Calculated properties

orthorhombic KSr$_2$TcO$_5$ (Immm)
functional: DFT (r2SCAN)
magnetization M: 0.00 μ_B/atom

monoclinic NaV$_2$Br$_8$ (C2/m)
functional: r2SCAN+U+rVV10
magnetization M: 0.27 μ_B/atom

rhombohedral Li$_3$Tl$_3$VCl$_8$ (R$\bar{3}$m)
functional: r2SCAN+U+rVV10
magnetization M: 0.20 μ_B/atom

orthorhombic AgCu$_4$F$_7$ (Imm2)
functional: DFT (r2SCAN)
magnetization M: 0.00 μ_B/atom

K2Mn3(SO4)3(OH)2·2H2O (Cmc21)
functional: r2SCAN+U
magnetization M: 0.17 μ_B/atom

triclinic MgFeV(P$_2$O$_7$)$_2$ (P1)
functional: r2SCAN+U
magnetization M: 0.00 μ_B/atom

monoclinic CoRh$_2$Ge$_4$ (C2/m)
functional: DFT (r2SCAN)
magnetization M: 0.00 μ_B/atom

tetragonal AgSnSiSe$_4$ (I$\bar{4}$)
functional: r2SCAN+rVV10
magnetization M: 0.08 μ_B/atom